Simulation summary

Q: What does B3LYP-D4/C-PCM give for MoO₂(OH)–OMoO₂OH + H2O (aqueous Mo–O cleavage, MoO₃ cluster model) (microsolvated by 6 additional waters, hydrolysis in pure water) (remark: this method missed its lab check; the metal has fewer neighbors than in many solids, so may react far more easily than its film; the metal may hold too few waters; ωB97M-V's barriers on metals are below measured ones; forms with a further bridge, which can be much lower, were left out)?
A: The Gibbs energy rise at 25 °C (between the two points that set ωB97M-V's barrier) is 67.3 kJ/mol.

Task: estimate the DFT (r2SCAN) result for brittle cleavage parallel to the (100) crystallographic plane of cadmium selenide (space group F-43m, no. 216) (interlayer spacing 1.53 Å at the cut, Se termination on one face and Cd on the other).
Answer: traction (at a rigid opening of 1.05 Å) 16.0 GPa, traction (at a rigid opening of 1.4 Å) 14.0 GPa, traction (at a rigid opening of 1.9 Å) 8.37 GPa, traction (at a rigid opening of 2.6 Å) 2.94 GPa and traction (at a rigid opening of 3.6 Å) 0.67 GPa

Q: What does LAK on r²SCAN geometries give for an O atom (bonded to 1 Ga and 3 Zn; to 1 Ga and 2 Zn without the defect; 2.90 Å from the defect) at an O vacancy (charge +2; the missing O was bonded to 1 Ga and 3 Zn; nearest metals Zn at 2.0 Å, Zn at 2.5 Å, Zn at 2.8 Å, Zn at 2.8 Å and Ga at 3.0 Å) in amorphous mixed oxide of indium, gallium and zinc in the atomic proportions 1:3:6 (remark: such values missed their lab check; a learned potential made the glass; includes a lasting rearrangement of the glass)?
A: The quadrupole coupling C_Q of ¹⁷O is -2.57 MHz.

Task: estimate the HSE06-D3(BJ)//r²SCAN+rVV10 result for the reaction H(g) + F* → HF(g) (abstraction by a radical) at a surface Si atom at a step's edge on otherwise H-covered 4H-SiC(000-1) with bilayer steps (a neighbouring Si bears H, 2.62 nm² cell) (remark: r2SCAN+rVV10 missed its lab check on barriers).
Answer: activation barrier (from the adsorbed state) 1.63 eV, transition-state energy (relative to the separated reactants) 1.59 eV, reverse barrier (from the adsorbed products) 1.30 eV and overall barrier (largest rise from any state to a later one, desorption included) 1.63 eV

Q: What does PBEsol on rescaled r²SCAN geometries give for the Ti-B pair (Ti on Ru's site and interstitial B) in Ru (space group P63/mmc) (96-site supercell, 4.51 Å apart, sharing 1 host neighbour, B beside 6 Ru) (remark: not checked against measurements)?
A: The binding energy (positive if they attract) is 0.069 eV.

Task: estimate the r²SCAN+rVV10 result for rearranged OH-terminated amorphous Ta₂O₅ after adsorption of 4.7 HCl/nm² (simulation cell with a 1.27 nm² cross-section parallel to the surface) (remark: a rebuilt layer, which a real surface needn't reach; one patch of a glass that a learned potential made; the starting surface has a lower form).
Answer: mean Bader charge before the modification (surface O bonded to 1 H of the added atoms) -1.19 e, mean Bader charge after the modification (surface O bonded to 1 H of the added atoms) -1.24 e, mean length of the intact back bonds to Ta before the modification (surface O bonded to 1 H of the added atoms) 1.922 Å and mean length of the intact back bonds to Ta after the modification (surface O bonded to 1 H of the added atoms) 2.054 Å

Q: What does DFT (r2SCAN) give for an In atom (bonded to 6 O; 3.47 Å from the defect) at an O vacancy (charge +2; the missing O was bonded to 3 In and 1 Zn; nearest metals In at 2.2 Å, Zn at 2.2 Å, In at 2.5 Å, In at 2.5 Å and Zn at 3.2 Å) in a-InZnO (In:Zn = 1:2) (remark: not checked against measurements; a learned potential made the glass; includes a lasting rearrangement of the glass; without the cell's charged background, about 0.2 eV higher per unit of positive charge; with the core hole its sign may differ)?
A: The initial-state In 1s binding-energy shift (relative to its element's mean in the defect-free film) is -0.06 eV and the initial-state In 1s binding-energy shift (relative to the same atom without the defect) is 0.08 eV.

Q: What does TASK on r²SCAN+rVV10 geometries give for a shorted capacitor of wurtzite Al0.67Sc0.33N (0001) between Ti-ended TiN(111) electrodes (8 cation planes thick, ordered alloy with zigzag chains of the rarer cation, rock-salt TiN strained to fit the film, single domain, with Si in place of all the outermost cations at its top interface, at the bottom electrode) (remark: the same calculation in r2SCAN+rVV10 missed its lab check; the electrode is strained by up to 5.6%; an interface reacted; carriers spilled into the film in r2SCAN+rVV10, so barriers and fields reflect a pinned band edge, not the interface; includes any change in the interface's bonding)?
A: The change in the electron barrier on polarization switching (pointing away from the electrode minus toward it) is -1.32 eV.

Q: What does r²SCAN+rVV10 give for the etch step (*O)SiF3 + HF(g) + H2O(g) → *OH + H2O(g) + SiF4(g) (HF breaking the last Si-O back bond, with H2O as the proton's relay; once the site has reacted with 2 HF) on α-quartz SiO₂(10-10) with 7.6 × 10¹⁴ vicinal silanols cm⁻² (computational cell spanning 1.31 nm² in the surface plane)?
A: The highest occupied level of the slab (before the step, relative to vacuum) is -8.33 eV, the lowest unoccupied level of the slab (before the step, relative to vacuum) is -2.16 eV, the highest occupied level of the slab (after the step, with any gaseous product gone, relative to vacuum) is -8.55 eV and the lowest unoccupied level of the slab (after the step, with any gaseous product gone, relative to vacuum) is -2.23 eV.

Q: What does DFT (r2SCAN) give for an O atom (bonded to 2 In and 1 Ga; 3.52 Å from the defect) at an O vacancy (charge +2; the missing O was bonded to 2 Ga and 1 Zn; nearest metals Ga at 1.8 Å, Zn at 1.9 Å, Ga at 2.7 Å, Ga at 2.7 Å and Ga at 3.4 Å) in amorphous mixed oxide of indium, gallium and zinc in the atomic proportions 2:1:1 (remark: such values missed their lab check; a learned potential made the glass)?
A: The quadrupole coupling C_Q of ¹⁷O is -4.01 MHz and the field-gradient asymmetry η is 0.76.

Q: What does hybrid DFT (HSE06) give for the point defect Cr_Ti in tetragonal strontium titanate (spin-polarized, total moment 1 μB at charge state +1 and 2 μB at charge state 0) (remark: depends on the cell's size; may include a distortion of the host itself)?
A: The transition level above valence band (+1/0) is 0.91 eV and the transition level below conduction band (+1/0) is 2.44 eV.

Q: What does r²SCAN on r²SCAN+rVV10 geometries give for a surface Ti atom (bonded to 5 O, and to S of the adsorbate; 0.7 Å below the adsorbate-free surface's top heavy atom) beside intact adsorbed EtSH on pristine (101) facet of anatase TiO₂ (0.86 nm⁻² coverage)?
A: The Bader charge of Ti (ground state) is 2.26 e and the Bader charge of Ti (with the core hole, counting its charge) is 2.05 e.

Q: What does DFT (r2SCAN) give for an O atom (bonded to 1 In and 3 Zn; 2.83 Å from the defect) at interstitial H (charge -1; as H on metal; nearest metals Zn at 1.7 Å, Zn at 1.8 Å, Zn at 2.4 Å, Zn at 3.0 Å and Zn at 3.3 Å) in a-InZnO (In:Zn = 1:3) (remark: such values missed their lab check; a learned potential made the glass; it may ionize in a larger cell; usually not the lowest form at this charge)?
A: The quadrupole coupling C_Q of ¹⁷O is -1.67 MHz and the field-gradient asymmetry η is 0.67.

Q: What does DD-PBE0 on HSE06 geometries give for the (Ta_Hf–Sc_Hf) defect complex in polar orthorhombic hafnium oxide (space group Pca2₁, no. 29) (charge -1, spin 1/2, about C1 symmetry, nucleus: Hf with 7 O at 2.04 to 2.25 Å, 3.51 Å from the atom with the most spin) (remark: hardly checked against measurements for such a metal; the electron may be partly the host's own; the isotropic part lacks core polarization)?
A: The isotropic ¹⁷⁷Hf hyperfine coupling a is 9.28 MHz and the axial ¹⁷⁷Hf hyperfine coupling b (A∥ = a + 2b) is -0.29 MHz.

Q: What does r²SCAN+rVV10 give for perovskite SrZrO3 with 2 Gd for Sr and 1 Sr vacancy in 8 formula units (lowest arrangement found, stress-free, space group Pm, pseudocubic axes a ≤ b ≤ c) (remark: not checked against measurements)?
A: The lattice constant a is 4.043 Å, the lattice constant b is 4.069 Å, the lattice constant c is 4.080 Å, the volume per formula unit is 67.12 Å³, the mean bond angle at the anions that join octahedra is 151.8 degrees and the largest deviation of a cell angle from 90° is 1.0 degrees.

Task: estimate the RPBE on r²SCAN geometries result for vacancy-mediated Pd diffusion in niobium carbide (space group Fm-3m, no. 225) (substituting for Nb, as a complex with a vacant Nb site) (remark: the same calculation in r2SCAN missed its lab check; the ideal crystal is unstable in this method).
Answer: activation energy of diffusion at a fixed vacancy concentration 3.61 eV

Task: estimate the DFT (r2SCAN) result for sulfur trapped by the silicon vacancy in dinickel silicide (space group Pnma, no. 62) (sulfur with 9 Ni in its first coordination shell).
Answer: vibrational energy ħω of S in the fixed host (lowest of three modes) 29 meV, vibrational energy ħω of S in the fixed host (middle of three modes) 35 meV and vibrational energy ħω of S in the fixed host (highest of three modes) 38 meV

Q: What does RPBE on rescaled r²SCAN geometries give for a free-standing (11-20) nanofilm (thickness 0.2 nm) of Al₃Cu₂ (space group P-3m1, no. 164) (conduction along [0001] at 300 K, thickness of 1 atomic plane) (remark: not checked against measurements)?
A: The ballistic conductance per width is 3.56 G₀/nm, the ballistic conductance per cross-sectional area is 1.32 ×10¹⁵ S/m², the ratio to the bulk's ballistic conductance per area is 2.15 and the ratio to the bulk's conductivity (at the same constant relaxation time) is 1.84.

Task: estimate the r²SCAN+rVV10 result for restructured clean m-ZrO₂(001) after adsorption of 11.2 HCl molecules per nm² (simulation cell with a 1.07 nm² cross-section parallel to the surface) (remark: a rebuilt layer, which a real surface needn't reach; from a provisional projection).
Answer: mean ICOHP of the intact back bonds to O before the modification (surface Zr bonded to 1 Cl of the added atoms) -4.71 eV and mean ICOHP of the intact back bonds to O after the modification (surface Zr bonded to 1 Cl of the added atoms) -4.12 eV

Q: What does r²SCAN+rVV10//rev-vdW-DF2 give for the decomposition of CHC* to C2* and H* on the Sc/Si-terminated (010) surface of ScSi indexed with c < a < b (remark: not checked against measurements)?
A: The reaction energy (each species adsorbed separately) is -0.22 eV.

Task: estimate the HSE06 on r²SCAN geometries result for 3C-SiC (space group F-43m) doped with 1.5×10²¹ cm⁻³ V occupying 3.12% of the C sites (regular array of uncharged dopant atoms, r2SCAN-optimized cell of the undoped host, site point group 3m, spin-orbit effects omitted) (remark: not checked against measurements; the valence band edge is ill-defined).
Answer: computed mean energy of the second-lowest majority-spin impurity band in the gap (above the valence band edge) 1.37 eV, computed bottom of the second-lowest majority-spin impurity band in the gap (above the valence band edge) 1.09 eV, computed top of the second-lowest majority-spin impurity band in the gap (above the valence band edge) 1.53 eV, filling of the second-lowest majority-spin impurity band in the gap 100 %, share on V of the second-lowest majority-spin impurity band in the gap 62 % and share on V's neighbors of the second-lowest majority-spin impurity band in the gap 7 %

Q: What does transition-state theory on RPBE with PBEsol's prefactor give for a single titanium adatom at an A-type step, with its square microfacet, on Pt(111) (remark: the same calculation in r2SCAN+rVV10 missed its lab check on barriers)?
A: The rate per path of hopping along the step's foot (25 °C) is 0.21 s⁻¹, the rate per path of hopping along the step's foot (100 °C) is 110 s⁻¹, the rate per path of hopping along the step's foot (250 °C) is 130000 s⁻¹ and the rate per path of hopping along the step's foot (400 °C) is 6.5e+06 s⁻¹.

Task: estimate the r²SCAN+rVV10 result for a Si atom (in SiH3; bonded to 3 H, and to O of the surface) of the adsorbed product of the step O-H* + SiH3(NiPr2) → O-SiH3* + HNiPr2 on hydroxylated (0001) surface of wurtzite ZnO with 5.6 bridging OH groups per nm² (0.92 nm⁻² coverage) (remark: the slab has an unscreened polarization field; the product may have lower forms).
Answer: shortest bond length Si-H 1.49 Å, longest bond length Si-H 1.50 Å, bond length Si-O (to the surface) 1.62 Å and height above the adsorbate-free surface's top heavy atom 1.7 Å

Q: What does DFT (PBEsol) give for grain-boundary P in fcc Cu (Σ13 symmetric tilt, plane (431), axis [-111]) (boundary loaded with 1.02 solute atoms per nm²) (remark: the same calculation in r2SCAN missed its lab check)?
A: The segregation energy from its most stable site in bulk Cu (negative if bound) (most stable site) is -0.83 eV.

Task: estimate the r²SCAN on HSE06 geometries result for the point defect Ni_Sn in rutile tin dioxide (charge +1, spin 1/2, about C2v symmetry, nucleus: Sn with 6 O at 2.05 to 2.11 Å, 4.13 Å from the atom with the most spin, mean of 4 alike) (remark: the isotropic part lacks core polarization).
Answer: isotropic ¹¹⁹Sn hyperfine coupling a 17.3 MHz and axial ¹¹⁹Sn hyperfine coupling b (A∥ = a + 2b) -0.35 MHz

Q: What does RPBE//r²SCAN+rVV10 give for the reaction SiCl4 → SiCl3* + Cl* (dissociative adsorption) on bare TiN(100) (1.16 nm² cell) (remark: r2SCAN+rVV10 missed its lab check on barriers)?
A: The activation barrier (from the adsorbed state) is 0.14 eV, the transition-state energy (relative to the separated reactants) is -0.10 eV and the reverse barrier is 0.47 eV.

Q: What does optB86b-vdW on r²SCAN geometries give for the point defect Re_Ta in Ta₄N₅ (space group I4/m, no. 87) (element-rich limits at μ_i = μ_i(pure element) or where a vacancy formation energy reaches zero, other compounds neglected) (remark: not checked against measurements)?
A: The solution energy (Ta-rich, Re from bulk Re) is 3.38 eV and the solution energy (N-rich, Re from bulk Re) is 0.82 eV.

Q: What does PBE0-D3(BJ)/SMD//B3LYP-D4 give for the aqueous reaction in which HF breaks the Ge-Ge bond of the Ge model cluster Ge(GeH₃)(OH)₂-GeH₃ (6 added explicit waters, c(etchant) = 1 mol/L, along the associative path) (remark: this method missed its lab check; ωB97M-V's barriers for Ge and SiGe are far above those from measured etch rates)?
A: The Gibbs energy barrier at 25 °C (largest rise from the reactants or any minimum reached first) is 126.2 kJ/mol and the log10 of the Eyring rate per bond in s⁻¹ (25 °C, 1 mol/L of etchant) is -9.3.

Q: What does r²SCAN+rVV10 on rev-vdW-DF2 geometries give for an ordered monolayer of the carboxylic acid C8H8O2 (R-COOH → RCOO* + ½ H2, R = benzyl) on bare Co(0001) (3.17 molecules per nm², 1 per cell) (remark: not checked against measurements)?
A: The reaction energy per molecule (from the uncoated surface and the gas, negative if favourable) is -1.55 eV and the work function of the uncoated surface is 5.14 eV.

Q: What does r²SCAN + transition-state theory with a kT/h prefactor give for an O_3≡Si• defect near the SiO₂/Si(001) interface (model 3) (3.6 Å into the amorphous SiO2 from interface 2, total charge 0, reaction: Si-H + NH3 → Si-NH2 + H2) (remark: one path at one site in one model; the products have a lower arrangement; not checked against measurements)?
A: The log10 of the zero-point-corrected reverse rate per second (at 125 °C) is -8.5 and the log10 of the zero-point-corrected reverse rate per second (at 400 °C) is 0.5.

Task: estimate the r²SCAN+rVV10 result for the reaction O-H* + AlCl3 → O-AlCl2* + HCl (first ligand exchange) on hydroxylated bixbyite In₂O₃(111), OH_br density = 3.4 nm⁻² (br = bridging) (cell cross-section 1.78 nm² parallel to the surface).
Answer: zero-point correction to the adsorption energy before reaction 0.04 eV and zero-point correction to the reaction energy (from the separated reactants to the separated products) -0.06 eV

Task: estimate the B3LYP-D4/C-PCM with no outer waters result for aqueous-phase [Cu(C₄H₂O₄)(H₂O)₂]− (T-shaped, singlet, ligand bound by 1 carboxyl O; ligand, in any protonation state: maleate).
Answer: bond length from Cu to the ligand's carboxyl O 1.917 Å, shortest bond length from Cu to water 1.971 Å and longest bond length from Cu to water 2.319 Å